DFT results

* Ti2NbMoN2 (space group Imm2), on the lattice of Ti2VMoN2: DFT (r2SCAN) N(E) within ~0.2 eV of EF 0.462 states/eV per atom, unscreened plasma energy averaged over polarisation directions 3.117 eV, direction-averaged ρλ 17.68 10⁻¹⁶ Ω m²
* Cu4As (space group I4/m): DFT (PBEsol) N(E) within ~0.2 eV of EF 0.298 states/eV per atom
* TiCuRhGa (space group F-43m): DFT (r2SCAN) N(E) within ~0.2 eV of EF 0.750 states/eV per atom, ⟨vF⟩ 3.063 10⁵ m/s, unscreened plasma energy averaged over polarisation directions 3.862 eV, direction-averaged ρλ 10.88 10⁻¹⁶ Ω m²
* B2 CoFe (space group Pm-3m), +2.4% biaxial strain in the (110) plane: r²SCAN-L N(E) within ~0.2 eV of EF 0.644 states/eV per atom, ⟨vF⟩ 4.254 10⁵ m/s, spin polarization P close to the Fermi level -55.64 %, largest single-site spin moment (m_max) 2.892 μ_B, ΔE vs. the undeformed cell 12.28 meV per atom, average in-plane stress (tensile positive) 7.963 GPa; vs observed: unstrained CoFe (Pm-3m): ordered moment = 2.8 μB (for Fe, ordered alloy, approximate, neutron diffraction and magnetization)
* PtRh3 (space group Pmm2), on the lattice of PtAu3: DFT (LDA) N(E) within ~0.2 eV of EF 2.267 states/eV per atom, ⟨vF⟩ 2.630 10⁵ m/s
* molybdenum monoarsenide (MoAs) (space group P-6m2): optB86b-vdW N(E) within ~0.2 eV of EF 0.465 states/eV per atom, ⟨vF⟩ 5.358 10⁵ m/s, unscreened plasma energy averaged over polarisation directions 4.907 eV, free-carrier plasma energy in the ab plane 4.644 eV, unscreened plasma frequency along c 5.395 eV, direction-averaged ρλ 12.53 10⁻¹⁶ Ω m²
* CaFe2Al3 (space group P4/mmm): r²SCAN+rVV10 N(E) within ~0.2 eV of EF 0.519 states/eV per atom, spin polarization P close to the Fermi level -32.46 %, largest single-site spin moment (m_max) 2.377 μ_B
* V4SnO2Se (space group P-6m2): DFT (r2SCAN) N(E) within ~0.2 eV of EF 0.433 states/eV per atom
* MnCo2Ge (space group Fm-3m), +0.8% uniaxial strain along [111]: DFT (r2SCAN) N(E) within ~0.2 eV of EF 0.325 states/eV per atom, ⟨vF⟩ 5.332 10⁵ m/s, spin polarization P close to the Fermi level 76.85 %, largest single-site spin moment (m_max) 3.253 μ_B, ΔE vs. the undeformed cell 0.792 meV per atom, axial stress under uniaxial loading (tensile positive) 2.708 GPa; vs observed: unstrained MnCo2Ge (Fm-3m): ordered moment = 3.61 μB (for Mn, spin moment, neutron scattering)
* ZrAgGa2 (space group P4/mmm), at 1.5 GPa: vdW-DF3-opt1 N(E) within ~0.2 eV of EF 0.357 states/eV per atom, ⟨vF⟩ 6.268 10⁵ m/s
* YZr2Au (space group P4mm), on the lattice of YZr2Ni: DFT (r2SCAN) N(E) within ~0.2 eV of EF 1.013 states/eV per atom, ⟨vF⟩ 2.479 10⁵ m/s, unscreened plasma energy averaged over polarisation directions 3.471 eV, free-carrier plasma energy in the ab plane 3.621 eV, unscreened plasma frequency along c 3.150 eV, direction-averaged ρλ 13.40 10⁻¹⁶ Ω m²
* SrPdSn3 (space group I4mm): AM05 N(E) within ~0.2 eV of EF 0.340 states/eV per atom
* YPd2In (space group Fm-3m): DFT (r2SCAN) N(E) within ~0.2 eV of EF 0.476 states/eV per atom, ⟨vF⟩ 7.237 10⁵ m/s, unscreened plasma energy averaged over polarisation directions 5.880 eV, direction-averaged ρλ 10.64 10⁻¹⁶ Ω m²
* W3VCN (space group Imm2), +3% biaxial strain in the (010) plane: r²SCAN+rVV10 N(E) within ~0.2 eV of EF 0.404 states/eV per atom
* IrPt2Al3 (space group Cmmm), on the lattice of IrCu2Al3: WC N(E) within ~0.2 eV of EF 0.447 states/eV per atom
* L12 Fe3Ga: vdW-DF2 N(E) within ~0.2 eV of EF 0.561 states/eV per atom, ⟨vF⟩ 2.619 10⁵ m/s, spin polarization P close to the Fermi level -34.90 %, largest single-site spin moment (m_max) 2.371 μ_B; vs observed: Fe3Ga (Fm-3m): ordered moment = 1.5 μB (for Fe, 298 K, site A)
* Cu5Pd (space group R32): DFT (PBEsol) N(E) within ~0.2 eV of EF 0.347 states/eV per atom
* CaHf2Pt2 (space group I4/mmm): HSEsol N(E) within ~0.2 eV of EF 0.334 states/eV per atom
* Ir2GaAl (space group P4/mmm): SG4 N(E) within ~0.2 eV of EF 0.401 states/eV per atom, ⟨vF⟩ 3.258 10⁵ m/s, isotropic shear modulus μ (Hill approximation) 71.00 GPa, isotropic Young's modulus in the Voigt–Reuss–Hill (VRH) scheme 194.7 GPa, elastic modulus C11 297.5 GPa, elastic modulus C12 231.0 GPa
* Y2RuPtZn (space group Imm2): TM N(E) within ~0.2 eV of EF 0.527 states/eV per atom
* ZrNi4Ag (space group F-43m), +1.2% biaxial strain in the (001) plane: DFT (LDA) N(E) within ~0.2 eV of EF 0.702 states/eV per atom, ΔE vs. the undeformed cell 4.203 meV per atom, average in-plane stress (tensile positive) 4.370 GPa
* TiVSi2 (space group Immm): DFT (PBEsol) N(E) within ~0.2 eV of EF 0.628 states/eV per atom, ⟨vF⟩ 4.137 10⁵ m/s, unscreened plasma energy averaged over polarisation directions 5.039 eV, direction-averaged ρλ 9.824 10⁻¹⁶ Ω m²
* TaPd (space group P4/nmm): MS-PBEl N(E) within ~0.2 eV of EF 0.502 states/eV per atom, ⟨vF⟩ 4.782 10⁵ m/s
* Mn2InAl (space group P4/mmm), on the lattice of Mn2InGa: PBEsol+SOC N(E) within ~0.2 eV of EF 0.435 states/eV per atom, largest single-site spin moment (m_max) 2.450 μ_B, max. abs. orbital moment on a single atom 0.022 μ_B
* LaCuZnGa2 (space group I-4m2): OFR2 N(E) within ~0.2 eV of EF 0.391 states/eV per atom
* Ti4N3 (space group Cmmm), -0.75% uniaxial strain along [010]: DFT (PBEsol) N(E) within ~0.2 eV of EF 0.500 states/eV per atom, ΔE vs. the undeformed cell 0.664 meV per atom, axial stress under uniaxial loading (tensile positive) -2.674 GPa
* MnPd2In (space group Fm-3m), at 2.5 GPa: DFT (r2SCAN) N(E) within ~0.2 eV of EF 0.405 states/eV per atom, ⟨vF⟩ 8.575 10⁵ m/s, spin polarization P close to the Fermi level -17.68 %, largest single-site spin moment (m_max) 4.283 μ_B; vs observed: MnPd2In (cubic, Fm-3m) at ambient pressure: ordered moment = 4.3 μB (for Mn, 4.2 K)
* Al2Ir (space group Pmmm): r²SCAN+D3(BJ)-ATM+SOC N(E) within ~0.2 eV of EF 0.300 states/eV per atom
* CaLaInSn (space group F-43m): hybrid DFT (HSE06) N(E) within ~0.2 eV of EF 0.478 states/eV per atom, ⟨vF⟩ 7.781 10⁵ m/s
* 1T-palladium ditelluride: TM N(E) within ~0.2 eV of EF 0.482 states/eV per atom, ⟨vF⟩ 6.489 10⁵ m/s
* TiAg2In (space group Fm-3m): LDA (VWN) N(E) within ~0.2 eV of EF 0.609 states/eV per atom, ⟨vF⟩ 3.690 10⁵ m/s
* TaMo4 (space group I4/m), +3.6% biaxial strain in the (001) plane, other dimensions held: DFT (PBEsol) N(E) within ~0.2 eV of EF 0.519 states/eV per atom, ΔE vs. the undeformed cell 73.91 meV per atom, average in-plane stress (tensile positive) 19.16 GPa